Computed values

Formula & Symmetry & System & Functional & Remark & Top optical phonon [cm⁻¹] \\
\hline
Na2LaScSeS3 & Pm & +2% biaxial strain in the (010) plane & DFT (PBEsol) & without LO-TO splitting & 268 \\
VAu intermetallic & P4/nmm & at 8 GPa & DFT (PBEsol) & without LO-TO splitting & 236 \\